Computed values

[rev-vdW-DF2] reaction N2H4* → 2 NH2* on Ir(111) precovered with 1.2 (EtCp) per nm², 1.61 nm² surface supercell: N-N distance in the transition state (breaking bond) = 1.84 Å, magnitude of the transition state's imaginary frequency (rigid slab) = 355 cm-1, net Bader charge on the adsorbate in the transition state = 0.03 e, zero-point correction to the forward barrier = -0.08 eV